DFT results

PBEsol on HSE06 geometries predicts that an Au–Ga defect pair (AuSi–GaSi) in diamond cubic elemental silicon [Fd-3m] (charge +1, spin 1/2, about Cs symmetry, nucleus: Au with 3 Si at 2.42 to 2.44 Å and 1 Ga at 2.64 Å, part of the defect, 2.42 Å from the atom with the most spin) (remark: transition-metal guests' couplings missed their lab check) has an isotropic HFCC of gold-197 of -14.0 MHz and a dipolar part T of the ¹⁹⁷Au hyperfine coupling (A∥ = a_iso + 2T) of 12.6 MHz.
r2SCAN on HSE06 geometries gives Au on In's site in zinc-blende InP [F-43m] (charge +1, spin 3/2, about Td symmetry, nucleus: Au with 4 P at 2.45 to 2.46 Å, part of the defect and with the most spin) (remark: transition-metal guests' couplings missed their lab check; the ground state is unsure; the orbital term is left out, and may be large) an isotropic HFCC of gold-197 of -46.4 MHz and a dipolar part T of the ¹⁹⁷Au hyperfine coupling (A∥ = a_iso + 2T) of 0.00 MHz.